Relaxed structures from a DFT study of the aqueous cleavage of the Si-N bond of Si(NH2)(OH)2-NHSiH3 (a cluster model of silicon nitride) by OH⁻ with N(CH3)4⁺; 3 further explicit waters, its parts already together

They can include metastable forms and fragments. Learned potentials proposed many of the starting structures.

The reactants' complex (4 C, 27 H, 3 N, 6 O and 2 Si atoms, singlet), relaxed in B3LYP-D4 in a continuum of water:
42
pbc="F F F"
N -0.783 0.687 -3.75
Si -0.994 0.11 -2.118
O -2.443 -0.705 -2.014
O -0.89 1.336 -1.101
N 0.196 -1.133 -1.892
Si -0.039 -2.822 -1.661
O 1.81 1.883 -3.645
C -0.15 -0.898 1.851
N 1.141 -0.228 2.217
C 1.679 -0.831 3.479
C 2.133 -0.419 1.109
C 0.901 1.237 2.425
O 1.303 2.739 -1.002
O -3.452 -0.858 0.561
O -2.464 1.642 0.919
H -3.096 2.335 0.681
H -0.79 -0.023 -4.484
H -2.829 -0.81 -1.111
H 1.768 2.234 -2.727
H 1.17 -0.83 -1.898
H -0.924 -3.131 -0.507
H 1.288 -3.444 -1.408
H -0.643 -3.498 -2.844
H 0.923 1.451 -3.755
H 0.04 -1.969 1.722
H -0.87 -0.73 2.66
H -0.512 -0.459 0.917
H 0.939 -0.688 4.275
H 2.618 -0.326 3.735
H 1.853 -1.9 3.308
H 1.727 0.036 0.2
H 2.284 -1.494 0.959
H 3.074 0.065 1.397
H 0.182 1.358 3.244
H 1.856 1.713 2.679
H 0.498 1.658 1.499
H 0.455 2.18 -1.006
H -3.186 0.074 0.783
H -4.42 -0.859 0.581
H -1.39 1.454 -4.04
H -1.846 1.548 0.112
H 1.881 2.316 -0.351

The products' complex (4 C, 27 H, 3 N, 6 O and 2 Si atoms, singlet), relaxed in B3LYP-D4 in a continuum of water:
42
pbc="F F F"
N 0.881 3.587 0.022
Si -0.436 2.432 -0.018
O -0.025 1.356 -1.204
O -0.698 1.846 1.43
N 2.314 -0.093 -0.73
Si 3.124 -0.468 -2.22
O -1.85 3.127 -0.58
C -0.615 -1.71 0.982
N -1.414 -2.239 -0.172
C -0.565 -2.25 -1.408
C -2.607 -1.358 -0.396
C -1.87 -3.633 0.133
O -3.008 0.992 2.297
O 3.167 2.305 0.96
O 1.42 0.902 2.742
H 1.135 3.994 -0.88
H 0.76 4.356 0.683
H 0.803 0.822 -1.048
H 0.605 1.242 2.269
H 2.792 0.57 -0.111
H 3.419 0.816 -2.902
H 4.402 -1.217 -2.066
H 2.21 -1.288 -3.05
H -1.82 3.508 -1.469
H 0.265 -2.349 1.117
H -0.315 -0.682 0.757
H -1.246 -1.73 1.878
H -1.16 -2.66 -2.233
H 0.315 -2.876 -1.221
H -0.262 -1.222 -1.629
H -3.173 -1.75 -1.248
H -3.221 -1.368 0.512
H -2.253 -0.343 -0.604
H -2.486 -3.607 1.04
H -2.458 -4.001 -0.717
H -0.986 -4.263 0.288
H -2.124 1.335 1.946
H -3.33 1.692 2.882
H 3.787 2.973 1.285
H 2.376 2.816 0.612
H 2.149 1.324 2.244
H 1.997 -0.889 -0.173

An intermediate (4 C, 27 H, 3 N, 6 O and 2 Si atoms, singlet), relaxed in B3LYP-D4 in a continuum of water:
42
pbc="F F F"
N 3.02 -0.017 -1.742
Si 1.895 1.193 -0.405
O 3.068 2.338 -0.862
O 0.611 0.962 -1.373
N 2.337 0.039 0.831
Si 2.133 0.292 2.519
O 1.183 2.289 0.775
C -3.07 -2.287 1.732
N -2.154 -1.315 1.052
C -2.151 -0.02 1.807
C -0.763 -1.875 1.018
C -2.632 -1.075 -0.348
O 0.898 1.879 -3.836
O 0.103 -1.349 -2.502
O -1.565 2.332 -0.978
H 2.642 -0.963 -1.818
H 2.979 0.388 -2.679
H 2.907 3.185 -0.423
H 0.311 -0.463 -2.06
H 2.829 -0.815 0.577
H 0.725 0.415 2.974
H 2.692 -0.916 3.197
H 2.875 1.462 3.065
H 4.009 -0.1 -1.494
H -2.706 -2.454 2.753
H -4.079 -1.86 1.75
H -3.062 -3.226 1.166
H -1.814 -0.216 2.832
H -1.465 0.672 1.308
H -3.17 0.385 1.808
H -0.779 -2.81 0.447
H -0.101 -1.144 0.54
H -0.439 -2.061 2.048
H -1.955 -0.362 -0.828
H -3.648 -0.668 -0.303
H -2.624 -2.03 -0.886
H -0.71 1.805 -1.133
H 0.216 2.258 0.769
H 0.809 1.554 -2.887
H 0.611 -1.337 -3.325
H 1.407 2.699 -3.769
H -1.373 3.219 -1.313

An intermediate (4 C, 27 H, 3 N, 6 O and 2 Si atoms, singlet), relaxed in B3LYP-D4 in a continuum of water:
42
pbc="F F F"
N -1.385 -3.388 -0.462
Si -0.561 -1.887 -0.003
O -0.402 -1.548 1.664
O 1.024 -2.672 0
N 0.024 -0.799 -1.242
Si 1.541 -0.841 -2.041
O -2.157 -0.981 -0.068
C 0.016 2.078 2.189
N 1.349 2.225 1.519
C 1.145 2.506 0.06
C 2.103 3.358 2.147
C 2.13 0.954 1.676
O -1.551 -3.397 -3.222
O -2.489 1.681 -0.331
O -3.237 -1.173 -2.605
H -2.379 -3.47 -0.249
H -0.916 -4.255 -0.205
H -1.126 -1.011 2.013
H 1.234 -3.124 0.827
H -0.65 -0.142 -1.627
H 1.512 0.239 -3.071
H 2.715 -0.56 -1.173
H 1.83 -2.108 -2.769
H -2.833 -1.328 0.53
H -0.541 3.014 2.064
H -0.52 1.249 1.717
H 0.183 1.87 3.252
H 2.128 2.609 -0.415
H 0.595 1.665 -0.378
H 0.571 3.434 -0.039
H 1.518 4.276 2.022
H 3.073 3.45 1.646
H 2.242 3.135 3.212
H 3.1 1.079 1.18
H 2.269 0.763 2.747
H 1.564 0.14 1.214
H -0.702 -3.089 -3.573
H -1.425 -3.416 -2.222
H -3.059 1.754 -1.11
H -2.348 0.702 -0.219
H -2.882 -1.079 -1.687
H -2.707 -1.912 -2.97

An intermediate (4 C, 27 H, 3 N, 6 O and 2 Si atoms, singlet), relaxed in B3LYP-D4 in a continuum of water:
42
pbc="F F F"
N -1.613 -2.633 1.269
Si -1.328 -0.632 1.541
O -2.067 -0.923 3.034
O -1.103 1.076 1.789
N -2.339 -0.364 0.15
Si -2.694 1.198 -0.486
O 0.296 -1.014 1.402
C 1.939 -0.451 -3.888
N 1.301 -0.511 -2.534
C 2.033 -1.502 -1.679
C 1.363 0.842 -1.891
C -0.13 -0.933 -2.671
O 1.561 1.27 1.776
O 1.642 2.48 4.049
O -1.164 2.403 4.191
H -1.253 -2.951 0.365
H -2.596 -2.913 1.319
H -2.104 -0.13 3.587
H -0.14 1.327 1.717
H 1.666 2.006 3.136
H -1.511 1.962 -0.956
H -3.472 2.081 0.423
H -3.552 0.968 -1.687
H -1.117 -3.166 1.987
H 1.883 -1.446 -4.344
H 2.985 -0.144 -3.767
H 1.395 0.28 -4.498
H 1.553 -1.527 -0.694
H 1.977 -2.484 -2.161
H 3.077 -1.179 -1.589
H 0.898 0.78 -0.902
H 0.819 1.553 -2.524
H 2.415 1.136 -1.801
H -0.648 -0.205 -3.307
H -0.586 -0.955 -1.675
H -0.156 -1.928 -3.131
H 2.013 1.692 1.032
H -2.783 -1.144 -0.33
H 0.887 -0.206 1.492
H 2.113 1.892 4.656
H -1.272 1.931 3.329
H -0.185 2.463 4.272

An intermediate (4 C, 27 H, 3 N, 6 O and 2 Si atoms, singlet), relaxed in B3LYP-D4 in a continuum of water:
42
pbc="F F F"
N 0.387 -2.965 0.329
Si -0.195 -1.721 -1.114
O -0.447 -3.011 -2.151
O -1.414 -1.246 -0.114
N -0.767 -0.517 -2.555
Si -1.163 -1.132 -4.173
O -2.584 0.854 -0.97
C 1.03 1.99 3.689
N 0.721 1.04 2.572
C 1.983 0.363 2.125
C 0.13 1.795 1.418
C -0.258 0.01 3.047
O -0.844 2.812 -1.698
O 1.306 -1.044 -1.031
O 1.334 1.249 -2.167
H 0.638 -2.427 1.163
H 1.215 -3.517 0.081
H -0.273 -3.911 -1.843
H 1.92 1.394 -2.923
H -1.528 2.134 -1.442
H -2.34 -2.022 -4.106
H 0.01 -1.812 -4.757
H -1.502 0.041 -5.019
H -0.341 -3.625 0.618
H 0.098 2.474 4.002
H 1.464 1.421 4.519
H 1.745 2.737 3.323
H 1.741 -0.303 1.29
H 2.692 1.133 1.8
H 2.392 -0.203 2.97
H -0.789 2.288 1.757
H 0.86 2.537 1.075
H -0.095 1.083 0.618
H -0.491 -0.658 2.211
H 0.196 -0.547 3.876
H -1.166 0.525 3.385
H -1.964 -0.425 -0.405
H -0.006 0.211 -2.624
H -3.516 0.81 -1.227
H 1.422 -0.132 -1.494
H -1.577 0.033 -2.163
H -0.024 2.283 -1.895

An intermediate (4 C, 27 H, 3 N, 6 O and 2 Si atoms, singlet), relaxed in B3LYP-D4 in a continuum of water:
42
pbc="F F F"
N 0.365 -2.946 0.387
Si -0.381 -1.749 -1.056
O -0.588 -3.087 -2.063
O -1.573 -1.242 -0.13
N -0.964 -0.635 -2.666
Si -0.665 -1.265 -4.303
O -2.728 1.032 -0.237
C 1.137 1.87 3.714
N 0.808 1.042 2.51
C 2.024 0.276 2.082
C 0.364 1.933 1.389
C -0.295 0.083 2.846
O -1.111 2.842 -1.656
O 1.114 -1.026 -1.104
O 1.006 1.325 -2.19
H 0.612 -2.37 1.196
H 1.211 -3.461 0.125
H -0.338 -3.956 -1.723
H 1.432 1.439 -3.052
H -1.691 2.21 -1.174
H -1.66 -2.304 -4.633
H 0.719 -1.777 -4.374
H -0.807 -0.146 -5.269
H -0.319 -3.633 0.719
H 0.239 2.426 4.01
H 1.454 1.201 4.522
H 1.946 2.563 3.451
H 1.77 -0.305 1.189
H 2.822 0.993 1.854
H 2.327 -0.384 2.903
H -0.532 2.476 1.711
H 1.175 2.633 1.157
H 0.139 1.309 0.52
H -0.554 -0.479 1.94
H 0.057 -0.588 3.638
H -1.161 0.661 3.191
H -2.262 0.111 -0.219
H -0.427 0.257 -2.556
H -3.573 0.881 -0.685
H 1.155 -0.109 -1.547
H -1.953 -0.404 -2.53
H -0.294 2.303 -1.885
